DFT results

[B3PW91] AlNaP2S6 [Fdd2]: theoretical largest gap near E_F = 4.137 eV, theoretical electronic gap between occupied and empty levels = 4.137 eV